First-principles data

BiTl2P2S7 in C2/c / rVV10 / lattice parameter a 23.356 Å / lattice constant b 6.756 Å / c 18.452 Å / lattice angle β 120.59 degrees